Computed values

Task: estimate the r²SCAN result for the ScRh2Sn2 (1 1 3) surface (space group P4/nmm).
Answer: surface energy σ 0.68 J m-2

Task: estimate the r²SCAN result for Nb3SeS3 (space group P21/m).
Answer: G 51 GPa and Young's modulus E 129 GPa

Q: What does r²SCAN give for RhInSb (space group F-43m)?
A: The E_surf for the lowest-energy termination of the most easily formed face is 0.71 J m-2 and the work function Φ for the most stable facet and termination is 4.35 eV.

Q: What does RPBE give for CuRh2Te4 (space group Fd-3m) (remark: −2.29 eV on another face)?
A: The RPBE adsorption energy of O relative to that of OOH is -1.84 eV.